At the DFT (LDA) level, a neutral platinum monovacancy (V_Pt) in Ir₃PtAl₄ (No. 123) (32-atom cell) shows a density of states within about 0.4 eV of the Fermi level of 0.224 states/eV per atom.

At the MVS level, a neutral platinum-on-palladium antisite (Pt_Pd) in Pt₂PdAl (No. 127) (32-atom cell) shows a density of states within about 0.4 eV of the Fermi level of 0.557 states/eV per atom.

According to DFT-HSE06, a neutral titanium-on-hafnium antisite (Ti_Hf) in HfTi₅N₆ (No. 123) (48-atom cell) has a density of states within about 0.4 eV of the Fermi level of 0.335 states/eV per atom.

According to DFT-PBEsol, neutral hydrogen in an interstitial position (Hᵢ) in Sn₄S₅ (No. 87) (36-atom cell) has a density of states within about 0.4 eV of the Fermi level of 0.363 states/eV per atom.

At the DFT-HSE06 level, lutetium incorporated on the yttrium sublattice (Lu_Y) in YMnCrSi₂ (No. 119) (1 in 5) shows a density of states within about 0.4 eV of the Fermi level of 0.267 states/eV per atom, a spin polarisation near the Fermi level of 25.49 %, a net spin moment of the cell of 1.233 μB and a largest spin moment on one atom of 4.020 μB.

According to DFT-HSE06, Zr₄InC₂Se (No. 187) has a density of states within about 0.4 eV of the Fermi level of 0.188 states/eV per atom.

At the DFT-PBEsol level, MgCu₄Sn (No. 216) shows a density of states within about 0.4 eV of the Fermi level of 0.209 states/eV per atom.

According to r2SCAN+rVV10, gold incorporated on the nickel sublattice (Au_Ni) in NiGa₅ (No. 140) (1 in 4) (remark: doubtful) has a density of states within about 0.4 eV of the Fermi level of 0.206 states/eV per atom.

At the DFT-PBEsol level, a neutral P-on-Al antisite (site 2 of 3) in GaAl3PSb3 (R3m) (32-atom cell) shows a density of states within about 0.4 eV of the Fermi level of 0.120 states/eV per atom.

According to DFT (LDA), tin incorporated on the indium sublattice (Sn_In) (next to 4 Ga and 8 In) in In₆GaBi (No. 123) (1 in 24) has a density of states within about 0.4 eV of the Fermi level of 0.458 states/eV per atom.

According to TASK, a neutral carbon monovacancy (V_C) in Hf₄NbC₄ (No. 87) (36-atom cell) has a density of states within about 0.4 eV of the Fermi level of 0.364 states/eV per atom.

At the r2SCAN+D3(BJ) level, a neutral niobium-on-hafnium antisite (Nb_Hf) (site 1 of 3) in Hf₃Ta₃NbC₇ (No. 1) (28-atom cell) shows a density of states within about 0.4 eV of the Fermi level of 0.273 states/eV per atom.

At the DFT-PBEsol level, a neutral gold-on-gallium antisite (Au_Ga) in Au₃GaAl₂ (No. 11) (24-atom cell) shows a density of states within about 0.4 eV of the Fermi level of 0.284 states/eV per atom.

At the DFT-r2SCAN level, a neutral iron-on-titanium antisite (Fe_Ti) in Ti₂FeIr (No. 123) (32-atom cell) (remark: doubtful) shows a density of states within about 0.4 eV of the Fermi level of 0.552 states/eV per atom, a spin polarisation near the Fermi level of 20.91 %, a net spin moment of the cell of 9.832 μB and a largest spin moment on one atom of 3.239 μB.

According to DFT-PBEsol, a neutral Ga interstitial in Sc3PdGa5 (P31m) (27-atom cell) has a density of states within about 0.4 eV of the Fermi level of 0.385 states/eV per atom.

According to DFT-HSE06, a neutral Ir vacancy (site 3 of 3) in Y2Ir4GaGe3 (P-4m2) (30-atom cell) has a density of states within about 0.4 eV of the Fermi level of 0.369 states/eV per atom.

At the DFT-HSE06 level, GeSi6C (Pmm2) shows a density of states within about 0.4 eV of the Fermi level of 0.028 states/eV per atom.

According to DFT-HSE06, hafnium incorporated on the calcium sublattice (Hf_Ca) in CaPt₄Si₂ (No. 136) (1 in 4) has a density of states within about 0.4 eV of the Fermi level of 0.311 states/eV per atom.

At the DFT-PBEsol level, ZrFe4Si2 (P42/mnm) shows a density of states within about 0.4 eV of the Fermi level of 0.939 states/eV per atom, a spin polarisation near the Fermi level of -3.30 % and a largest spin moment on one atom of 0.820 μB.

According to DFT-HSE06, a neutral titanium monovacancy (V_Ti) (site 3 of 5) in Ti₁₂InSn₃ (No. 47) (32-atom cell) has a density of states within about 0.4 eV of the Fermi level of 1.021 states/eV per atom.

At the v2-sregTM level, Zr₂V₃Ir (No. 194) shows a density of states within about 0.4 eV of the Fermi level of 1.022 states/eV per atom.

At the r2SCAN-L level, Ru₇Co₃ (No. 187) shows a density of states within about 0.4 eV of the Fermi level of 0.976 states/eV per atom, a spin polarisation near the Fermi level of -8.31 % and a largest spin moment on one atom of 1.349 μB.

At the DFT (LDA) level, a neutral molybdenum monovacancy (V_Mo) in TiMoS₂Se₂ (No. 156) (24-atom cell) (remark: doubtful: the cell, or its vacuum, may be too small for this result) shows a density of states within about 0.4 eV of the Fermi level of 0.477 states/eV per atom.

According to DFT-r2SCAN, iron incorporated on the aluminum sublattice (Fe_Al) in L21 TaCo₂Al (1 in 8) has a density of states within about 0.4 eV of the Fermi level of 0.220 states/eV per atom, a spin polarisation near the Fermi level of 90.65 %, a net spin moment of the cell of 21 μB and a largest spin moment on one atom of 3.280 μB.